DFT results

With r2SCAN+U+rVV10, we obtain for trigonal Zn3MnO4 (space group P3m1) (substrate: ZnO(0001)) a lattice mismatch strain with the ZnO(0001) substrate at the best simple match of 0.6 %, a misfit strain for the best symmetry-preserving match to ZnO(0001) of 0.6 %, an epitaxial strain on ZnO(0001) (best simple symmetry-preserving lattice match) of 0.6 % and a MCIA on ZnO(0001) (mismatch ≤ 2%) of 9.00 Å².